Calculations on BiSbSe2Te [R3m] with PBE+D3(BJ) yield a CBM effective mass of 0.12 m_0.